bulk diffusion of Cd in fcc Cu was studied in r2SCAN (remark: this method missed its lab check), where its relative energy of substitutional Cd, referenced to the most stable Cd state there equals 0.00 eV and its energy of the Cd_Cu–V_Cu pair relative to the most stable Cd state there equals 0.91 eV.